Task: estimate the DFT-LDA result for tetragonal Ti$_5$AlI$_2$ (I4/mmm).
Answer: average DOS within approximately ±0.2 eV of the Fermi level 1.018 states/eV per atom

Q: What does PBE+D3(BJ) give for a sheet of rhombohedral MoAsI (R3m) (3L)?
A: The average DOS within approximately ±0.2 eV of the Fermi level is 0.452 states/eV per atom.

Task: estimate the DFT (r2SCAN) result for monoclinic LiAgTa$_2$Te$_6$ (C2/m) (remark: doubtful).
Answer: average DOS within approximately ±0.2 eV of the Fermi level 0.117 states/eV per atom

Task: estimate the PBEsol+D3(BJ) result for a (001) film of CaAg (about 14 Å thick, with Au for the outermost Ag).
Answer: average DOS within approximately ±0.2 eV of the Fermi level 0.602 states/eV per atom

Task: estimate the r2SCAN+rVV10 result for C49 titanium disilicide.
Answer: average DOS within approximately ±0.2 eV of the Fermi level 0.245 states/eV per atom

Q: What does DFT (PBEsol) give for the (0001) surface of LiHg3 (P63/mmc) (7.2 Å film) (remark: doubtful)?
A: The average DOS within approximately ±0.2 eV of the Fermi level is 0.438 states/eV per atom.

Q: What does DFT (PBE) give for monoclinic NiAgAl$_2$(010) surface (C2/m) (4.3 Å thick layer)?
A: The average DOS within approximately ±0.2 eV of the Fermi level is 0.824 states/eV per atom.

Task: estimate the optB88-vdW result for LaFe2Ge2 (I4/mmm).
Answer: average DOS within approximately ±0.2 eV of the Fermi level 0.774 states/eV per atom